Computed values

Crystal & Case & Functional & Remark & 0 K thermochemical limit for the reaction [eV] \\
\hline
gas-phase ion-pair formation e⁻ + AlH2Me → AlHMe⁺ + H⁻ + e⁻ & - & r2SCAN-D4//ωB97X-D3(BJ) & not checked against measurements & 9.49 \\
the gas-phase dissociative electron attachment e⁻ + OtBu → tBu⁻ + O & parent molecule: tert-butoxyl radical & ωB97M-V//ωB97X-D3(BJ) & not checked against measurements & 4.11 \\
electron-induced dipolar dissociation of gaseous SiHF into F⁻ and SiH⁺ & - & r2SCAN-D4//ωB97X-D3(BJ) & not checked against measurements & 10.97 \\
gas-phase electron-impact dissociative ionization SiFBr$_3$ + e⁻ → Br⁺ + SiFBr$_2$ + 2e⁻ & - & PBE0-D3(BJ)//ωB97X-D3(BJ) & not checked against measurements & 15.60 \\
gas-phase DEA channel GeCl$_3$(OH) + e⁻ → GeCl$_3$ + OH⁻ & - & r2SCAN-D4//ωB97X-D3(BJ) & not checked against measurements & 2.34 \\
gas-phase dissociative electron attachment e⁻ + Si(O)Me → SiMe + O⁻ & - & B2GP-PLYP-D3(BJ)//ωB97X-D3(BJ) & not checked against measurements & 4.75 \\
gas-phase negative ion formation via e⁻ + ZnH(SH) → Zn(SH) + H⁻ & - & ωB97M-V//ωB97X-D3(BJ) & not checked against measurements & 2.61 \\
the gas-phase dissociative electron attachment e⁻ + C2F5CH=CH2 → C2F5⁻ + C2H3 & parent molecule: 3,3,4,4,4-pentafluoro-1-butene & r2SCAN-D4//ωB97X-D3(BJ) & not checked against measurements & 2.53 \\